Compound; System; Functional; Remark; Substitution energy E_sub [eV]
AlB2-type yttrium diboride; Ba_Y, 1/8 substitution; SG4; doubtful: it includes the strain energy of another functional's geometry; 4.75